Calculated properties

When the reaction Nb(CH3O)5(g) + 2 SiH3CH3(g) → NbSi2(s) + 5 HCHO(g) + 9/2 H2(g) + 2 CH4(g) is calculated with r2SCAN+rVV10//rev-vdW-DF2 (remark: this method missed its lab check, putting depositions too far uphill), the electronic reaction energy is 7.54 eV, the reaction free energy with each gas at 1 bar (200 °C) is 1.52 eV, the reaction free energy with each gas at 1 bar (300 °C) is 0.47 eV and the reaction free energy with each gas at 1 bar (400 °C) is -0.58 eV.

We ran optB88-vdW//rev-vdW-DF2 on the reaction Ni(dmap)2(g) + 2 SiH3Cl(g) → NiSi2(s) + CH3N(CH3)CH2C(CH3)O(g) + CH3CHCH2(g) + CH3NCH2(g) + 2 H2(g) + 2 HCl(g) + H2O(g) (dmap: 1-dimethylamino-2-propoxide) (remark: this method missed its lab check, putting depositions too far uphill) and found that its electronic reaction energy is 2.09 eV, its reaction free energy with each gas at 1 bar (200 °C) is -2.13 eV, its reaction free energy with each gas at 1 bar (300 °C) is -2.92 eV and its reaction free energy with each gas at 1 bar (400 °C) is -3.72 eV.

We ran rev-vdW-DF2 on the reaction Co(acac)3(g) + 2 SiH3CH3(g) → CoSi2(s) + 2 CH3CCH(g) + 3 CH2CO(g) + C2H4(g) + 3 CO(g) + 15/2 H2(g) (acac: acetylacetonate) (remark: this method missed its lab check, putting depositions too far uphill) and found that its electronic reaction energy is 13.62 eV, its reaction free energy with each gas at 1 bar (200 °C) is 2.44 eV, its reaction free energy with each gas at 1 bar (300 °C) is 0.48 eV and its reaction free energy with each gas at 1 bar (400 °C) is -1.49 eV.

We ran r2SCAN+rVV10//rev-vdW-DF2 on the reaction Ru(MeCp)2(g) + 6 N2H4(g) → Ru(s) + 12 HCN(g) + 13 H2(g) (remark: this method missed its lab check, putting depositions too far uphill) and found that its electronic reaction energy is 16.29 eV, its reaction free energy with each gas at 1 bar (200 °C) is 0.48 eV, its reaction free energy with each gas at 1 bar (300 °C) is -2.06 eV and its reaction free energy with each gas at 1 bar (400 °C) is -4.64 eV.

When the reaction Mo(N(CH3)2)4(g) + 2 SiH(CH3)3(g) → Mo(s) + 2 Si(CH3)3(N(CH3)2)(g) + 2 HN(CH3)2(g) is calculated with RPBE//rev-vdW-DF2 (remark: this method missed its lab check, putting depositions too far uphill), the electronic reaction energy is -2.24 eV, the reaction free energy with each gas at 1 bar (200 °C) is -2.81 eV, the reaction free energy with each gas at 1 bar (300 °C) is -2.97 eV and the reaction free energy with each gas at 1 bar (400 °C) is -3.12 eV.

We ran RPBE//rev-vdW-DF2 on the reaction 5 AlH3(N(CH3)3)(g) + TiF4(g) → Al3Ti(s) + 2 AlHF2(g) + 5 N(CH3)3(g) + 13/2 H2(g) (remark: this method missed its lab check, putting depositions too far uphill) and found that its electronic reaction energy is -1.07 eV, its reaction free energy with each gas at 1 bar (200 °C) is -5.81 eV, its reaction free energy with each gas at 1 bar (300 °C) is -6.72 eV and its reaction free energy with each gas at 1 bar (400 °C) is -7.63 eV.

We ran RPBE//rev-vdW-DF2 on the reaction 2 MoOCl4(g) + 7/4 Si2H6(g) → MoSi2(s) + MoO2Cl2(g) + 3/2 SiCl4(g) + 21/4 H2(g) (remark: this method missed its lab check, putting depositions too far uphill) and found that its electronic reaction energy is -5.11 eV, its reaction free energy with each gas at 1 bar (200 °C) is -7.13 eV, its reaction free energy with each gas at 1 bar (300 °C) is -7.50 eV and its reaction free energy with each gas at 1 bar (400 °C) is -7.88 eV.

When the reaction Rh(Me-amd)(CO)2(g) + 5/2 O3(g) → Rh(s) + 2 HCN(g) + 3 CO(g) + 5/2 O2(g) + CH4(g) + 3/2 H2O(g) (Me-amd: N,N'-dimethylacetamidinate) is calculated with optB88-vdW//rev-vdW-DF2 (remark: this method missed its lab check, putting depositions too far uphill), the electronic reaction energy is -4.13 eV, the reaction free energy with each gas at 1 bar (200 °C) is -9.06 eV, the reaction free energy with each gas at 1 bar (300 °C) is -10.00 eV and the reaction free energy with each gas at 1 bar (400 °C) is -10.93 eV.

When the reaction 5 CoSi(s) + Co(CO)4(g) → 3 Co2Si(s) + 2 SiO2(s) + 4 C(s) is calculated with optB88-vdW//rev-vdW-DF2 (remark: this method missed its lab check, putting depositions too far uphill), the electronic reaction energy is -11.16 eV, the reaction free energy with each gas at 1 bar (200 °C) is -9.34 eV, the reaction free energy with each gas at 1 bar (300 °C) is -8.99 eV and the reaction free energy with each gas at 1 bar (400 °C) is -8.64 eV.

We ran RPBE//rev-vdW-DF2 on the reaction 2 Ni(CH2CHCH2)Cp(g) + SiH2Cl2(g) → Ni2Si(s) + 2 CpH(g) + 2 CH2CCH2(g) + 2 HCl(g) (remark: this method missed its lab check, putting depositions too far uphill) and found that its electronic reaction energy is 1.30 eV, its reaction free energy with each gas at 1 bar (200 °C) is -1.06 eV, its reaction free energy with each gas at 1 bar (300 °C) is -1.51 eV and its reaction free energy with each gas at 1 bar (400 °C) is -1.95 eV.

When the reaction 3/2 NiAl(s) + Ni(CH2CHCH2)Cp(g) → 1/2 Ni5Al3(s) + 11/2 C(s) + 5/2 CH4(g) is calculated with optB88-vdW//rev-vdW-DF2 (remark: this method missed its lab check, putting depositions too far uphill), the electronic reaction energy is -4.82 eV, the reaction free energy with each gas at 1 bar (200 °C) is -5.52 eV, the reaction free energy with each gas at 1 bar (300 °C) is -5.65 eV and the reaction free energy with each gas at 1 bar (400 °C) is -5.78 eV.

When the reaction Ti(N(CH3)2)4(g) + 4 SiH3Cl(g) → TiSi2(s) + 4 CH3NCH2(g) + 2 SiCl2(g) + 8 H2(g) is calculated with RPBE//rev-vdW-DF2 (remark: this method missed its lab check, putting depositions too far uphill), the electronic reaction energy is 6.54 eV, the reaction free energy with each gas at 1 bar (200 °C) is 0.05 eV, the reaction free energy with each gas at 1 bar (300 °C) is -1.10 eV and the reaction free energy with each gas at 1 bar (400 °C) is -2.26 eV.